monoclinic ordered BaAuAgSn1.5Ge0.5 (space group C2, #5) by PBEsol (remark: doubtful: the cell and its end members may not have kept one structure) -> BaAuAgGe2–BaAuAgSn2 mixing energy (I-4m2 endmembers as reference) -9.335 meV/atom
monoclinic ordered BaAuAgSn0.5Ge1.5 (space group C2, #5) by r2SCAN (remark: doubtful: the cell and its end members may not have kept one structure) -> BaAuAgGe2–BaAuAgSn2 mixing energy (I-4m2 endmembers as reference) -3.642 meV/atom